Computed values

Task: estimate the HSE12s result for tetragonal AuLa2LiO2S2 (space group #115).
Answer: theoretical bandgap 2.50 eV

Task: estimate the r²SCAN result for monoclinic Sc6SiTe4S (space group #12).
Answer: theoretical bandgap 0.00 eV

Task: estimate the r²SCAN result for InScTl2Se4 (space group P2/m).
Answer: theoretical bandgap 0.00 eV

Task: estimate the r2SCANh result for monoclinic C6H6Se6 (space group #14).
Answer: theoretical bandgap 2.82 eV